Simulation summary

compound  space group  case  experiment  method  remark  result
CrNbS4  Cmmm  -  -  PBEsol  -  density ρ 4.130 g/cm^3; mean distance to the closest neighbouring atom 2.327 Å; lattice constant a 8.025 Å; unit-cell parameter b 8.151 Å; lattice parameter c 3.358 Å; average S-site bond length (3 nearest neighbors) 2.366 Å
B2 CuZr  -  under uniaxial strain of -0.8% in the [110] direction  unstrained CuZr (amorphous, metallic glass): density = 7.33 g/cm³  PBEsol  -  density ρ 7.690 g/cm^3; mean distance to the closest neighbouring atom 2.785 Å; shortest Zr–neighbor distance in the first coordination shell 2.785 Å; longest center-to-vertex distance in the Zr coordination polyhedron 2.794 Å
SbNb2BiO10  Pm  -  -  r²SCAN  -  density ρ 5.743 g/cm^3; mean distance to the closest neighbouring atom 1.943 Å; lattice constant a 3.875 Å; unit-cell parameter b 3.846 Å; lattice parameter c 13.18 Å; conventional unit cell angle β 95.40 °
D022 zirconium trialuminide  -  -  ZrAl3 (tetragonal, I4/mmm): density = 4.1 g/cm³  PBEsol  -  density ρ 4.133 g/cm^3; mean distance to the closest neighbouring atom 2.780 Å; lattice constant a 3.931 Å; lattice parameter c 8.953 Å; average Al-site bond length (12 nearest neighbors) 2.912 Å
face-centered cubic beryllium  -  -  Be (P63/mmc): density = 1850 kg/m³ (at STP)  PBEsol  -  density ρ 1.917 g/cm^3; mean distance to the closest neighbouring atom 2.227 Å; lattice constant a 3.149 Å; shortest Be nearest-neighbor distance 2.227 Å
WTa3N2  Imm2  -  -  r²SCAN  -  density ρ 16.21 g/cm^3; mean distance to the closest neighbouring atom 2.159 Å; lattice constant a 4.367 Å; unit-cell parameter b 4.376 Å; lattice parameter c 8.089 Å; average Ta-site bond length (3 nearest neighbors) 2.180 Å
Mg6GaSn  P4/mmm  -  -  PBE  -  density ρ 3.208 g/cm^3; mean distance to the closest neighbouring atom 3.084 Å; lattice constant a 4.429 Å; lattice parameter c 8.819 Å; average Ga-site bond length (12 nearest neighbors) 3.089 Å
AgCu2Pb  F-43m  -  -  PBE  -  density ρ 10.37 g/cm^3; mean distance to the closest neighbouring atom 2.843 Å; lattice constant a 6.566 Å; average Pb-site bond length (8 nearest neighbors) 2.843 Å
WGe  P2_13  -  -  PBE  -  density ρ 13.60 g/cm^3; mean distance to the closest neighbouring atom 2.509 Å; lattice constant a 5.004 Å; average W-site bond length (13 nearest neighbors) 2.863 Å
Ca2HfZrO6  P4/mmm  -  -  PBEsol  -  density ρ 5.445 g/cm^3; mean distance to the closest neighbouring atom 2.204 Å; lattice constant a 4.081 Å; lattice parameter c 8.165 Å; average Ca-site bond length (12 nearest neighbors) 2.886 Å
niobium(III) nitride  P6_3mc  -  NbN (hexagonal): density = 8.43 g/cm³  PBE  -  density ρ 6.701 g/cm^3; mean distance to the closest neighbouring atom 1.984 Å; lattice constant a 3.189 Å; lattice parameter c 6.015 Å; shortest Nb nearest-neighbor distance 1.984 Å
WMnFe4  P6_3mc  -  -  PBEsol  -  density ρ 11.29 g/cm^3; mean distance to the closest neighbouring atom 2.383 Å; lattice constant a 4.581 Å; lattice parameter c 7.485 Å; average W-site bond length (16 nearest neighbors) 2.716 Å
InGa2Al3N6  Cm  -  -  PBEsol  -  density ρ 5.036 g/cm^3; mean distance to the closest neighbouring atom 1.916 Å; lattice constant a 10.59 Å; unit-cell parameter b 3.189 Å; lattice parameter c 9.039 Å; conventional unit cell angle β 115.1 °
zirconium(IV) selenide  Fm-3m  -  ZrSe2 (P-3m1): density = 5.47 g/cm³  PBEsol  -  density ρ 6.018 g/cm^3; mean distance to the closest neighbouring atom 2.816 Å; lattice constant a 6.503 Å; shortest Zr nearest-neighbor distance 2.816 Å
WReS2Se2  P3m1  -  -  PBE+D3(BJ)  -  density ρ 8.940 g/cm^3; mean distance to the closest neighbouring atom 2.443 Å; lattice constant a 3.188 Å; lattice parameter c 12.50 Å; average Re-site bond length (6 nearest neighbors) 2.472 Å
WReTe4  P-6m2  -  -  rev-vdW-DF2  -  density ρ 9.507 g/cm^3; mean distance to the closest neighbouring atom 2.721 Å; lattice constant a 3.592 Å; lattice parameter c 13.77 Å; average Te-site bond length (3 nearest neighbors) 2.721 Å
Ta2O5  Cmmm  -  Ta2O5 (α, orthorhombic (low)): density = 8.3 g/cm³  PBEsol  -  density ρ 7.613 g/cm^3; mean distance to the closest neighbouring atom 1.933 Å; lattice constant a 3.839 Å; unit-cell parameter b 13.01 Å; lattice parameter c 3.860 Å; shortest Ta nearest-neighbor distance 1.900 Å
SnIn  Fd-3m  -  -  PBEsol  -  density ρ 7.529 g/cm^3; mean distance to the closest neighbouring atom 3.315 Å; lattice constant a 9.375 Å
sodium ozonide  I4/mcm  -  -  PBE  -  density ρ 2.305 g/cm^3; mean distance to the closest neighbouring atom 1.675 Å; lattice constant a 8.204 Å; lattice parameter c 6.078 Å; average Na-site bond length (8 nearest neighbors) 2.589 Å
zincblende cadmium monosulfide  F-43m  +1.5% biaxial strain parallel to (110)  unstrained CdS (cubic, F-43m): density = 4.83 g/cm³ (298 K)  PBEsol  -  density ρ 4.765 g/cm^3; mean distance to the closest neighbouring atom 2.536 Å; shortest Cd–neighbor distance in the first coordination shell 2.536 Å; longest center-to-vertex distance in the Cd coordination polyhedron 2.542 Å; out-of-plane strain normal to (110) -1.498 %
Ba3Hf2ZrO9  P-3m1  -  -  PBEsol  -  density ρ 7.654 g/cm^3; mean distance to the closest neighbouring atom 2.258 Å; lattice constant a 5.900 Å; lattice parameter c 7.226 Å; average Zr-site bond length (6 nearest neighbors) 2.089 Å
SnSiO4  C2  -  -  PBE  -  density ρ 3.185 g/cm^3; mean distance to the closest neighbouring atom 1.765 Å; lattice constant a 9.131 Å; unit-cell parameter b 5.260 Å; lattice parameter c 9.157 Å; conventional unit cell angle β 91.70 °
SiO2  I4/mcm  -  SiO2 (hexagonal quartz-like): density = 2.65 g/cm³  PBE+D3(BJ)  -  density ρ 2.596 g/cm^3; mean distance to the closest neighbouring atom 1.673 Å; lattice constant a 5.702 Å; lattice parameter c 4.728 Å; average O-site bond length (2 nearest neighbors) 1.673 Å
YPdScO4  I4mm  -  -  PBE  -  density ρ 5.834 g/cm^3; mean distance to the closest neighbouring atom 2.094 Å; lattice constant a 3.882 Å; lattice parameter c 11.49 Å; average Sc-site bond length (4 nearest neighbors) 2.160 Å
sodium yttrium chloride  Fm-3m  -  -  r²SCAN  -  density ρ 2.132 g/cm^3; mean distance to the closest neighbouring atom 2.827 Å; lattice constant a 10.49 Å; shortest Y nearest-neighbor distance 2.602 Å
Pb2Si3Ge5  R3m  -  -  PBE  -  density ρ 5.478 g/cm^3; mean distance to the closest neighbouring atom 2.514 Å; lattice constant a 4.163 Å; lattice parameter c 52.20 Å; average Pb-site bond length (4 nearest neighbors) 2.699 Å
yttrium sesquioxide  R-3c  -  Y2O3 (bcc, Ia-3): density = 5.03 g/cm³  PBEsol  -  density ρ 5.254 g/cm^3; mean distance to the closest neighbouring atom 2.223 Å; lattice constant a 5.753 Å; lattice parameter c 14.94 Å; average Y-site bond length (6 nearest neighbors) 2.279 Å
MgSnS2  P4/mmm  -  -  PBE  -  density ρ 3.948 g/cm^3; mean distance to the closest neighbouring atom 2.791 Å; lattice constant a 3.951 Å; lattice parameter c 5.582 Å; average S-site bond length (6 nearest neighbors) 2.793 Å
Fe2TeSe  R-3m  -  -  PBEsol  doubtful  density ρ 8.417 g/cm^3; mean distance to the closest neighbouring atom 2.410 Å; lattice constant a 3.634 Å; lattice parameter c 16.47 Å; average Fe-site bond length (6 nearest neighbors) 2.516 Å
Ti4Se3Te5  P3m1  -  -  rev-vdW-DF2  -  density ρ 5.828 g/cm^3; mean distance to the closest neighbouring atom 2.678 Å; lattice constant a 3.644 Å; lattice parameter c 26.43 Å; average Ti-site bond length (6 nearest neighbors) 2.711 Å
Zr2TiN  P6_3/mmc  -  -  PBEsol  -  density ρ 6.203 g/cm^3; mean distance to the closest neighbouring atom 2.452 Å; lattice constant a 3.173 Å; lattice parameter c 15.00 Å; average Ti-site bond length (12 nearest neighbors) 3.112 Å
cubic perovskite potassium trifluoroferrate(II)  -  -  a = 4.12 Å (perovskite)  PBE  not the ground state  density ρ 3.510 g/cm^3; mean distance to the closest neighbouring atom 2.251 Å; lattice constant a 4.158 Å; average Fe-site bond length (6 nearest neighbors) 2.079 Å